Computed values

Crystal; Space group; Functional; Density [g/cm3]; Signed distance to the hull of all other phases (positive above) [meV/atom]
CsCr2F6; Imma; r2SCAN+U+rVV10; 4.11; 2